Compound	Symmetry	Method	Remark	ΔHf [eV atom⁻¹]
TiAs₂O₆Cl₂	No. 147	DFT (LDA)	-	-1.8
magnesium cadmium selenide (MgCd₂Se₃)	No. 9	DFT (r2SCAN)	-	-1.0
cesium zinc phosphide (CsZn₄P₃)	No. 123	DFT (r2SCAN)	-	-0.4
LaSc₂O₄I	No. 123	DFT (PBEsol)	-	-3.1
InSiS₃	No. 162	SevenNet-l3i5+D3(BJ) (machine-learned potential)	-	-0.7
magnesium cadmium mercury telluride (MgCd₂HgTe₄)	No. 156	r²SCAN-L	-	-0.5
Cs₂AcLaSe₂S₂	No. 10	PET-MAD-S 1.6 (machine-learned potential)	-	-2.1
sodium rhodium sulfide (NaRhS₂)	No. 164	DFT (r2SCAN)	-	-1.0
Ta-V-W compound TaV₂W₃	No. 38	hybrid DFT (HSE06)	-	-0.1
Ta-Nb-Mo-Al compound TaNb₂Mo₃Al₂	No. 5	rVV10	doubtful: it includes the strain energy of another functional's geometry	-0.2
potassium gallium telluride (KGaTe₂)	No. 140	MS-PBEl	doubtful: it includes the strain energy of another functional's geometry	-0.7
BeZn3Se4	Pm	PET-OMat-S (machine-learned potential)	-	-0.7
strontium hafnium platinum arsenide (SrHfPtAs₂)	No. 119	vdW-DF2	-	-0.9
Y2Zn6In	P-3m1	DFT (PBEsol)	-	-0.3
Ti-V-Al compound TiVAl₂	No. 139	OFR2	doubtful: it includes the strain energy of another functional's geometry	-0.3
Be3ZnS3Te	R3m	DFT (PBEsol)	-	-0.8
CdGeTeO₆	No. 149	DFT (LDA)	doubtful: it includes the strain energy of another functional's geometry	-1.6
Cu₂SnGeP₄	No. 82	DFT (PBEsol)	-	0.0
ScTiNO₂	No. 24	hybrid DFT (HSE06)	-	-2.7
calcium phosphide (Ca₂P)	No. 58	WC	-	-0.9
titanium copper nitride (Ti₃CuN)	No. 194	SCAN+rVV10	-	-0.9
Ir2InPb	P4/mmm	MS-PBEl	-	0.3
Sr₂Mg₄Pt₂SnPb	No. 38	AM05	doubtful: it includes the strain energy of another functional's geometry	-0.5
ZrVNbN3	P3m1	DFT (r2SCAN)	-	-1.4